Calculated properties

## monoclinic WAl$_{3}$ (C2/m), (0 0 1) slab
PET-MAD results
machine learning force field (MLFF) energy of nondissociative CO adsorption at MLFF-relaxed geometries: -0.68 eV

## orthorhombic Re$_{7}$MnB$_{16}$ (Pmma), (0 0 1) slab
PET-MAD results
machine learning force field (MLFF) energy of nondissociative CO adsorption at MLFF-relaxed geometries: -2.67 eV